Simulation summary

With r²SCAN, we obtain for an O vacancy near the interface of amorphous Al2O3 on amorphous InGaZn4O7 (4.1 Å into the amorphous Al2O3 from interface 1, at a site bonded to 3 Al) (remark: one site in one model; shallow levels aren't counted; the defect moves or rebonds away from this site; a lower structure may be missing) a lowest-formation-energy charge state across the whole amorphous InGaZn4O7 band gap of 2 e. Calculations on an O vacancy with added 2 H near the interface of amorphous HfO2 on amorphous InGaZn4O7 (1.0 Å into the amorphous HfO2 from interface 1) with r²SCAN (remark: one site in one model; shallow levels aren't counted; the passivant doesn't stay bonded at the defect; the defect moves or rebonds away from this site; its depth differs with its charge) yield a lowest-formation-energy charge state across the whole amorphous InGaZn4O7 band gap of 4 e.